Simulation summary

CrP₂O₇ (P2₁, no. 4) by r²SCAN+U → stiffness matrix element C11 183 GPa, stiffness matrix element C12 34.2 GPa, stiffness matrix element C13 46.9 GPa, stiffness matrix element C22 112 GPa, stiffness matrix element C23 67.7 GPa, stiffness matrix element C33 114 GPa
MgMnGe₂O₆ (C2/c, no. 15) by r²SCAN+U → stiffness matrix element C11 211 GPa, stiffness matrix element C12 80.4 GPa, stiffness matrix element C13 78.5 GPa, stiffness matrix element C22 183 GPa, stiffness matrix element C23 93.4 GPa, stiffness matrix element C33 250 GPa
ZrPd₄Pt₃ (Immm, no. 71) by r²SCAN → stiffness matrix element C11 279 GPa, stiffness matrix element C12 166 GPa, stiffness matrix element C13 175 GPa, stiffness matrix element C22 275 GPa, stiffness matrix element C23 172 GPa, stiffness matrix element C33 270 GPa
Ho₃Ag₃Ga₈ (Immm, no. 71) by r²SCAN → stiffness matrix element C11 149 GPa, stiffness matrix element C12 76.6 GPa, stiffness matrix element C13 61.4 GPa, stiffness matrix element C22 145 GPa, stiffness matrix element C23 54.9 GPa, stiffness matrix element C33 143 GPa
Y3ZnGa3 (C2/m) by r²SCAN → stiffness matrix element C44 70.8 GPa, stiffness matrix element C55 49.1 GPa, stiffness matrix element C66 55.3 GPa, stiffness matrix element C15 1.5 GPa, stiffness matrix element C25 3.5 GPa, stiffness matrix element C35 2.5 GPa
C₄H₄Li₂O₆ (C222₁, no. 20) by r²SCAN+rVV10 → stiffness matrix element C44 8.1 GPa, stiffness matrix element C55 20.5 GPa, stiffness matrix element C66 15.0 GPa
C₂₀H₂₄Cl₂N₈Ru (I4, no. 79) by r²SCAN+rVV10 → stiffness matrix element C16 -3.3 GPa
V12O29 (P-1) by r²SCAN+U → stiffness matrix element C11 270 GPa, stiffness matrix element C12 76.6 GPa, stiffness matrix element C13 47.6 GPa, stiffness matrix element C22 138 GPa, stiffness matrix element C23 21.4 GPa, stiffness matrix element C33 96.4 GPa
Mg2AlO2(BO3) (Pbam) by r²SCAN → stiffness matrix element C11 401 GPa, stiffness matrix element C12 112 GPa, stiffness matrix element C13 66.4 GPa, stiffness matrix element C22 377 GPa, stiffness matrix element C23 82.3 GPa, stiffness matrix element C33 345 GPa
Y₂Pt₉Bi (P4/mmm, no. 123) by r²SCAN → stiffness matrix element C11 246 GPa, stiffness matrix element C12 158 GPa, stiffness matrix element C13 156 GPa, stiffness matrix element C33 240 GPa, stiffness matrix element C44 68.5 GPa, stiffness matrix element C66 80.4 GPa
CaScPt₂Ga₂ (P3̄m1, no. 164) by r²SCAN → stiffness matrix element C11 186 GPa, stiffness matrix element C12 105 GPa, stiffness matrix element C13 55.9 GPa, stiffness matrix element C33 84.5 GPa, stiffness matrix element C44 27.7 GPa, stiffness matrix element C14 1.5 GPa
La₂Sc₂As₂O (I4/mmm, no. 139) by r²SCAN → stiffness matrix element C11 181 GPa, stiffness matrix element C12 75.5 GPa, stiffness matrix element C13 54.1 GPa, stiffness matrix element C33 124 GPa, stiffness matrix element C44 42.0 GPa, stiffness matrix element C66 79.6 GPa
Ruddlesden-Popper Rb₃Cd₂Cl₇ by r²SCAN+rVV10 → stiffness matrix element C11 56.4 GPa, stiffness matrix element C12 13.6 GPa, stiffness matrix element C13 16.8 GPa, stiffness matrix element C33 50.6 GPa, stiffness matrix element C44 6.6 GPa, stiffness matrix element C66 10.3 GPa
Ga₄Al₂Bi (C2/m, no. 12) by r²SCAN → stiffness matrix element C44 14.8 GPa, stiffness matrix element C55 6.6 GPa, stiffness matrix element C66 13.8 GPa, stiffness matrix element C15 -12.1 GPa, stiffness matrix element C25 -8.6 GPa, stiffness matrix element C35 -7.9 GPa
BaSr₃Bi₄O₁₂ (P1, no. 1) by r²SCAN → stiffness matrix element C44 55.6 GPa, stiffness matrix element C55 46.7 GPa, stiffness matrix element C66 63.0 GPa, stiffness matrix element C14 -1.1 GPa, stiffness matrix element C15 0.6 GPa, stiffness matrix element C16 1.7 GPa
LaAuGaAl₂ (Imm2, no. 44) by r²SCAN → stiffness matrix element C11 144 GPa, stiffness matrix element C12 47.7 GPa, stiffness matrix element C13 71.7 GPa, stiffness matrix element C22 150 GPa, stiffness matrix element C23 71.6 GPa, stiffness matrix element C33 143 GPa
Td-NbIrTe₄ (Pmn2₁, no. 31) by r²SCAN+rVV10 → stiffness matrix element C44 5.3 GPa, stiffness matrix element C55 21.0 GPa, stiffness matrix element C66 39.9 GPa
CdP₂O₆ (C2/c, no. 15) by r²SCAN → stiffness matrix element C11 67.5 GPa, stiffness matrix element C12 33.8 GPa, stiffness matrix element C13 30.7 GPa, stiffness matrix element C22 94.2 GPa, stiffness matrix element C23 51.7 GPa, stiffness matrix element C33 72.9 GPa
Ca₂AlSn (P2₁/m, no. 11) by r²SCAN → stiffness matrix element C11 79.0 GPa, stiffness matrix element C12 21.0 GPa, stiffness matrix element C13 25.3 GPa, stiffness matrix element C22 93.0 GPa, stiffness matrix element C23 20.5 GPa, stiffness matrix element C33 64.0 GPa
LaRh(BO3)2 (R-3) by r²SCAN → stiffness matrix element C11 287 GPa, stiffness matrix element C12 140 GPa, stiffness matrix element C13 126 GPa, stiffness matrix element C33 174 GPa, stiffness matrix element C44 48.3 GPa, stiffness matrix element C14 32.6 GPa
Ni₂PdSb (Pmmn, no. 59) by r²SCAN → stiffness matrix element C11 255 GPa, stiffness matrix element C12 159 GPa, stiffness matrix element C13 134 GPa, stiffness matrix element C22 199 GPa, stiffness matrix element C23 166 GPa, stiffness matrix element C33 211 GPa
K₃NaFeCl₆ (C2/m, no. 12) by r²SCAN+U+rVV10 (remark: elastically unstable) → stiffness matrix element C44 -0.7 GPa, stiffness matrix element C55 9.7 GPa, stiffness matrix element C66 9.4 GPa, stiffness matrix element C15 -0.2 GPa, stiffness matrix element C25 1.5 GPa, stiffness matrix element C35 0.5 GPa
Cu3SiSe2S2 (C2) by r²SCAN → stiffness matrix element C44 42.0 GPa, stiffness matrix element C55 26.8 GPa, stiffness matrix element C66 42.7 GPa, stiffness matrix element C15 -11.3 GPa, stiffness matrix element C25 0.0 GPa, stiffness matrix element C35 11.7 GPa
Zr5MoN6 (C2/m) by r²SCAN → stiffness matrix element C44 187 GPa, stiffness matrix element C55 184 GPa, stiffness matrix element C66 141 GPa, stiffness matrix element C15 -56.1 GPa, stiffness matrix element C25 47.5 GPa, stiffness matrix element C35 -6.8 GPa